Within rev-vdW-DF2, the reaction HCHO* → HCO* + H* on Ru(0001) precovered with 5.9 Cl per nm² (1.02 nm² cell) (remark: this method missed its lab check on clean surfaces' barriers) is found to have an activation energy (E_a) relative to the adsorbed reactant state of 0.14 eV, an E_a of the reverse step, with the products adsorbed apart as the reference of 0.70 eV and a transition-state destabilization relative to the clean surface, both energies referenced to the gas (positive = less stable) of 0.55 eV.

a 2-atom In cluster on bare wurtzite ZnO(10-10) (lowest form found, unreacted with the surface) was studied in r²SCAN+rVV10 (remark: this method missed its lab check), where its island binding energy per atom with respect to well-separated adatoms (> 0 if bound) equals -0.10 eV, its dissociation energy for loss of one atom as an isolated adatom equals -0.19 eV and its average binding energy per atom of the supported cluster, free-atom reference (positive = bound) equals 2.25 eV.

sulfur solute at the Σ9 (114)[1-10] coincidence-site-lattice symmetric tilt boundary in bcc tungsten (minimum-energy interstitial configuration, one solute per 0.85 nm²) was studied in r2SCAN (remark: this method missed its lab check), where its E_seg relative to a substitutional site in bulk W (negative if bound) equals -3.71 eV.

interstitial B hopping along the (011) twin boundary in C54-type TiSi₂ (cell setting with a < b < c) was studied in RPBE (remark: not checked against measurements), where its [100] migration barrier equals 1.66 eV, its [01-1] migration barrier equals 1.46 eV, its lowest-direction migration energy relative to bulk equals -0.14 eV and its migration barrier in the easiest direction minus the bulk's, plus the segregation energy equals -0.23 eV.

gaseous SiH2(SMe2) (name: (dimethyl sulfide)dihydridosilicon) was studied in binary-encounter-Bethe (BEB) theory on G0W0 levels//ωB97X-D3(BJ) (remark: not checked against measurements), where its electron-impact ionisation rate coefficient for Maxwellian electrons at kT = 2 eV equals 1.1e-15 m³/s, its electron-impact ionisation rate coefficient for Maxwellian electrons at kT = 3 eV equals 6.3e-15 m³/s, its electron-impact ionisation rate coefficient for Maxwellian electrons at kT = 5 eV equals 3.1e-14 m³/s and its electron-impact ionisation rate coefficient for Maxwellian electrons at kT = 10 eV equals 1.3e-13 m³/s.

The reaction Zr(C2H5)3* + F* → Zr vacancy + ZrF(C2H5)3(g) at a top Zr atom (originally bonded to 6 F) on ZrF₄ in the amorphous phase (1.39 nm² surface cell) was studied in ωB97M-V//r²SCAN+rVV10 (remark: not checked against measurements; one site of one small amorphous model), where its E_des of the etch product equals 2.75 eV.

Cd on Al's site in InAl3As4 [P-43m] (an ordered alloy) was studied in DD-RSH-CAM (remark: this charge state isn't settled), where its nearest-neighbour Cd–As distance, charge state +1 equals 2.64 Å and its displacement of Cd from the lattice site in charge state +1 equals 0.02 Å.

Within r2SCAN, an O vacancy near the interface of monoclinic HfO2(001) on amorphous SiO2 (2.2 Å into the amorphous SiO2 from interface 1, total charge 0, reaction: among the atoms of Si-Si + HCl, a step that breaks Si-Si and Cl-H and forms Hf-Cl, Hf-O, Si-Cl, Si-O and Si-H) (remark: one path at one site in one model; a more direct path may be much lower; HSE06 and r2SCAN have different tops; r2SCAN's zero-point terms may not suit the hybrids; not checked against measurements) is found to have a ΔE_TS vs. neutral site + HCl(g) of 1.13 eV.

Within r2SCAN, a Ga atom (with a share of the trapped electrons; neighbours O at 1.90, 2.07 and 2.23 Å; nearest metal Ga at 2.99 Å; 1.5 Å from the defect) at an O vacancy (charge 0; the missing O was bonded to 3 Ga; nearest metals Ga at 1.5 Å, Ga at 2.0 Å, Ga at 2.1 Å, In at 3.5 Å and Ga at 3.7 Å) in non-crystalline In-Ga oxide of metal composition In:Ga = 1:5 (remark: such values missed their lab check; a learned potential made the glass; the sign means little, as η is near 1) is found to have a quadrupole interaction constant C_Q of the ⁷¹Ga nucleus of 29.8 MHz and an asymmetry parameter η of the electric field gradient tensor of 0.97.

Within PW6B95-D3(BJ)//ωB97X-D3(BJ), the reactant complex of the gas-phase protolysis NbF5 + CH3C(O)OH → Nb(CH3C(O)O)F4 + HF (singlet) (remark: not checked against measurements) is found to have a H(298 K) − ΣH(free reactants, 298 K) of -101.9 kJ mol⁻¹.

Within HSE06-D3(BJ)//r²SCAN+rVV10, the reaction CH3* + H* → CH4(g) (recombinative desorption) at facing atoms of two dimer rows (Si-CH3 and Si-H) on otherwise hydrogen-terminated Si(001)-2×1 surface (2.36 nm² supercell) (remark: its k-points omit Γ, so the gap may be too wide) is found to have a calculated thin-slab E_g including surface states prior to reaction of 2.40 eV, a top of the slab's occupied states referenced to vacuum before the step of -5.55 eV, a vacuum-referenced LUMO level of the slab prior to the reaction of -3.14 eV, a calculated thin-slab band gap with surface states for the activated complex of 1.42 eV, a calculated final-state band gap E_g of the thin slab (with surface states, without any gas-phase product) of 1.56 eV and a highest occupied orbital energy E_HOMO of the reacted slab (vacuum level at zero, any gaseous product desorbed) of -5.32 eV.

the homogeneous gas reaction in which HfI₄ and Ga(CH₃)₃ swap ligands to yield Hf(CH₃)I₃ and Ga(CH₃)₂I was studied in collision-limit rate theory on PW6B95-D3(BJ)//ωB97X-D3(BJ) (remark: not checked against measurements; no saddle was found, and the real rate may be far lower), where its log10 rate constant (upper bound, cm3 molecule-1 s-1, 100 °C, high-P limit) equals -10.9, its log10 rate constant (upper bound, cm3 molecule-1 s-1, 200 °C, high-P limit) equals -10.3, its log10 rate constant (upper bound, cm3 molecule-1 s-1, 300 °C, high-P limit) equals -9.9 and its log10 rate constant (upper bound, cm3 molecule-1 s-1, 400 °C, high-P limit) equals -9.7.

Within LAK on r²SCAN geometries, an O atom (bonded to 1 Ga and 2 Zn; to 1 Ga and 3 Zn without the defect; 1.72 Å from the defect) at interstitial H (charge -1; as a hydroxyl; nearest metals Ga at 2.5 Å, Zn at 2.6 Å, Zn at 2.7 Å, Zn at 2.8 Å and Ga at 2.8 Å) in amorphous Ga-Zn oxide (Ga:Zn = 1:2) (remark: such values missed their lab check; a learned potential made the glass; metals trap two of the electrons, and in HSE06 such forms are almost never as stable as charge +1; the sign means little, as η is near 1) is found to have a ¹⁷O quadrupolar coupling constant C_Q of -3.63 MHz.

Within G0W0@ωB97X-D3(BJ)//ωB97X-D3(BJ), gaseous AlF3(C2H4) (name: (ethylene)trifluoroaluminium) (remark: not checked against measurements) is found to have a vertical ionization energy from occupied level 2 (counted from the HOMO, degenerate levels as one) of 14.3 eV, a vertical ionization energy from occupied level 3 (counted from the HOMO, degenerate levels as one) of 14.7 eV, a vertical ionization energy from occupied level 4 (counted from the HOMO, degenerate levels as one) of 14.8 eV, a vertical ionization energy from occupied level 5 (counted from the HOMO, degenerate levels as one) of 15.1 eV, a vertical ionization energy from occupied level 6 (counted from the HOMO, degenerate levels as one) of 15.1 eV and a vertical ionization energy from occupied level 7 (counted from the HOMO, degenerate levels as one) of 15.5 eV.

an adlayer of CO on Ir(100) (1.19 nm² cell) was studied in rev-vdW-DF2 (remark: a forced packing, past saturation), where its adsorption energy per adsorbate averaged over the adlayer, 15.1 per square nanometre, negative if bound equals -1.59 eV and its adsorption energy per adsorbate averaged over the adlayer, 16.8 per square nanometre, negative if bound equals -1.27 eV.

Within r2SCAN, a vacancy of Ge next to a vacancy of Ge in zinc-blende SiGe [F-43m] (an ordered alloy, net spin 1 μB at charge -1 and 0 μB at charge -2) (remark: the same atoms are lower as another defect; such energies were too low in their lab check) is found to have a vertical emission energy for radiative capture of an electron by the defect in charge state -1 of 0.15 eV, a vertical defect-to-conduction-band transition energy, initial charge -2 of 0.38 eV, a vertical luminescence energy for valence-band hole capture, initial defect charge -2 of 0.39 eV and a vertical photoionization energy for hole emission from charge state -1 of 0.62 eV.

Within r²SCAN+rVV10//rev-vdW-DF2, the Langmuir–Hinshelwood step Ni(tmeda)Cl₂* + AlCl₂* → Ni(tmeda)Cl* + AlCl₃* on Al-terminated Ni₂Al₃(10-11) (tmeda: tetramethylethylenediamine) (remark: the same calculation in rev-vdW-DF2 missed its lab check) is found to have a ΔE‡ from the separately adsorbed reactants of 0.28 eV.

A Zn atom (bonded to 4 O; 3.10 Å from the defect) at an O vacancy holding one H (charge -1; as H on metal; the missing O was bonded to 1 In and 3 Zn; nearest metals Zn at 1.7 Å, In at 1.8 Å, Zn at 2.2 Å, Zn at 2.5 Å and Zn at 3.5 Å) in a-InGaZnO (In:Ga:Zn = 1:1:2) was studied in r2SCAN (remark: not checked against measurements; a learned potential made the glass; it may ionize in a larger cell; metals trap two of the electrons, and in HSE06 such forms are almost never as stable as charge +1; without the cell's charged background, about 0.2 eV higher per unit of positive charge; with the core hole its sign may differ), where its Zn 1s XPS binding energy shift (initial-state approximation) referenced to the mean of all Zn sites in the defect-free film equals -0.33 eV and its Zn 1s binding energy shift in the initial-state approximation, relative to the same atom without the defect equals -0.13 eV.

Within PBEsol, the band of the wag of NH2 bonded to Hf and Si (the 3rd highest in wavenumber of 3 such; one mode per cell) at the reacting site after the step N-HfCl3* + N2H4 → N-HfCl2(NHNH2)* + HCl (earlier: HfCl4 binds at N-H and loses Cl as HCl) on β-Si₃N₄(0001) functionalized with NH₂ at 6.0/nm² and NH at 6.0/nm² (cell area 1.5 nm²) (remark: not checked against measurements; the product may have lower forms; less sure, as it couples to atoms that were held) is found to have an IR intensity per cell with the field normal to the surface of 6.4 km/mol.

The ligand transfer F* + TiCl4 → Cl* + TiFCl3, which hands Cl to a top Cd atom (originally bonded to 7 F) on (111) CdF₂ (1.50 nm² surface cell) was studied in r²SCAN+rVV10, where its d_Cl-Cd (new bond, product) equals 2.67 Å.

Within rev-vdW-DF2//r²SCAN+rVV10, the reaction O-GaMe2* + MeNH2 → O-GaMe(NHMe)* + CH4 (co-reactant's ligand exchange; following O-H* + GaMe3 → O-GaMe2* + CH4; the grafted Ga is bonded to one O and one OH of the surface) on α-cristobalite SiO₂(101) surface with 4.9 single silanol groups/nm² (1.63 nm² supercell) (remark: not checked against measurements; includes a rearrangement of the surface) is found to have an E(pre-reaction complex) − E(surface) − E(gas-phase reactant) of -1.14 eV.

Within RPBE-D3//r²SCAN+rVV10, WCl₅ on pristine rutile-type TiO₂(110) (coverage 0.87 per nm², reacted: split into WCl3 (on O and Ti) and 2 × Cl (on Ti), 2 W-Cl bonds opened) (remark: not checked against measurements; depends on the slab's thickness; other products may be lower) is found to have an energy change on reactive adsorption of the gas-phase molecule (negative if exothermic) of -2.56 eV.

One impact of a neutral 15 eV Ar atom on free monolayer of h-BN (incident along the normal, aimed at a point 0.1 Å from the highest B atom, on a line that passes 0.10 Å from B at the top and 1.38 Å from N at the top, slab at 0 K, depths below the host's highest atom, negative above it) was studied in r²SCAN molecular dynamics (remark: one trajectory, not a mean), where its kinetic energy carried by the projectile 1.3 fs into the trajectory equals 15.03 eV, its kinetic energy carried by the projectile 8.9 fs into the trajectory equals 14.90 eV, its kinetic energy carried by the projectile 16.6 fs into the trajectory equals 13.67 eV, its kinetic energy carried by the projectile 26.2 fs into the trajectory equals 6.99 eV, its kinetic energy carried by the projectile 29.8 fs into the trajectory equals 3.52 eV and its kinetic energy carried by the projectile 61.9 fs into the trajectory equals 0.73 eV.

the first intermediate in the aqueous cleavage of the Si-Si bond of SiF-Si at a corner of a ten-atom cage cut from silicon and capped with H, as on a (111) face (a cluster model of silicon) by HF2⁻ with NH4⁺ (3 further explicit waters, etchant at 1 mol/L, its parts already together, associative path; at this point: adduct) was studied in B3LYP-D4/C-PCM, where its silicon–silicon separation along the bond to the leaving group equals 2.461 Å.